[the Wannier-Mott model (on r2SCAN's masses and permittivity)] GeSiB5 in C2 (remark: by the Wannier-Mott model): theoretical electron–hole binding energy counted in the optical gap E_opt = 0.07 eV
[the Wannier-Mott model (on r2SCAN's masses and permittivity)] GaAlP2 in P63mc (remark: by the Wannier-Mott model): theoretical electron–hole binding energy counted in the optical gap E_opt = 0.02 eV